First-principles data

r2SCAN+U+rVV10 gives monoclinic K₃Tl₃CrBr₈ (potassium thallium chromium bromide) [C2/m, no. 12] a μ_Cr of 3.62 Bohr magnetons.
DFT (r2SCAN) predicts that triclinic Mg₂Ru₇O₁₈ (magnesium ruthenium oxide) [P1̄, no. 2] has a K/μ of 2.01, a longitudinal speed of sound of 6.08 km/s, a shear wave velocity of 3.33 km/s, a Debye sound velocity vD of 3.71 km/s, a Debye temperature of 490 K and an amorphous limit of the lattice thermal conductivity of 1.4 W/m-K.
DFT (r2SCAN) predicts that cubic Fr₂RbPbF₆ (francium rubidium lead fluoride) [Fm3̄m, no. 225] has a separation of the two highest valence bands in the VBM spin channel of 2.92 eV.
r2SCAN+U shifted to the HSE06 gap predicts that triclinic IrCoLaRaO₆ [P1, no. 1] has a refractive index extrapolated to infinite wavelength of 2.71, an optical dielectric constant of 7.35, a real part of the complex refractive index at 589 nm of 2.80, a zero-frequency electronic birefringence Δn(0) of 0.201, a Δn(589 nm) of 0.690 and a photon energy at which the direct absorption coefficient reaches 1 μm⁻¹ of 1.25 eV.
r2SCAN+U shifted to the HSE06 gap gives tetragonal NiSnTaO₆ (nickel tin tantalum oxide) [P4₂nm, no. 102] an ordinary-ray index of refraction at a wavelength of 589 nm of 2.64 and a n (E ∥ c, λ = 589 nm) of 2.06.
r2SCAN+rVV10 gives Sr2MnAlSe5 [Cmc21] a plasma frequency of 1.35 eV, an RMS Fermi velocity of 2.11 ×10⁵ m/s, a ρλ of 63.2 ×10⁻¹⁶ Ω m², a lowest plasma frequency ωp of 1.15 eV, a largest principal plasma frequency of 1.56 eV and a product of bulk resistivity and mean free path (ρ0λ) along the optimal axis of 47.8 ×10⁻¹⁶ Ω m².
r2SCAN+U predicts that MnNpBr6 [R-3] has a saturation magnetic polarisation Js of 0.37 T.
r2SCAN+U predicts that trigonal KNaUF₆ (potassium sodium uranium fluoride) [P3̄, no. 147] has a potassium electric field gradient (Vzz) of -0.60 ×10²¹ V/m², an electric field gradient asymmetry η at the potassium nucleus of 0.00, an absolute value of eQV_zz/h at the potassium nucleus of 0.878 MHz, a max. NQR freq. (K) of 0.439 MHz, a sodium electric field gradient (Vzz) of 1.62 ×10²¹ V/m² and an electric field gradient asymmetry η at the sodium nucleus of 0.00.
DFT (r2SCAN) predicts that Ti5VRu4 [P4/mmm] has a V/N of 15 Å³/atom.
DFT (r2SCAN) gives monoclinic intermetallic Mg₂Ag₅ [C2/c, no. 15] an imaginary part of the interband dielectric function at 3 eV of 3.0 and an imaginary part of the interband dielectric function at 5 eV of 3.4.
DFT (r2SCAN) gives cubic Sr₂TaNbO₆ (strontium tantalum niobium oxide) [Fm3̄m, no. 225] a bulk modulus B0 of 193 GPa.
hybrid DFT (HSE06) gives monoclinic Ca₂Ag₄F₉ (calcium silver fluoride) [C2/c, no. 15] a largest unsigned sphere-projected magnetic moment among silver sites of 0.26 Bohr magnetons.
DFT (r2SCAN) gives the 189Os Mössbauer parameters of monoclinic OsRbO₄F [C2/m, no. 12] an Os Mössbauer isomer shift with respect to the ¹⁸⁹Ir source of -3.41 mm/s.
r2SCAN+rVV10 predicts that monoclinic PbNa₄Ge₂Te₆ [C2, no. 5] has an energy above hull (E_hull) of 0.0 meV per atom, an energy of cohesion of 3.05 eV/atom, a crystal density of 4.97 g/cc and a SOC-corrected formation energy of -0.660 eV/atom.
r2SCAN+U gives monoclinic CuNiF₄ (copper nickel fluoride) [P2₁/c, no. 14] a C11 of 180 GPa, a C12 of 109 GPa, a C13 of 87.0 GPa, a C22 of 137 GPa, a C23 of 87.0 GPa and a C33 of 160 GPa.
r2SCAN+U gives triclinic MnV₃Sb₂P₆O₂₄ [P1, no. 1] an effective electron mass along a direction 10° from [010] of 36 m₀.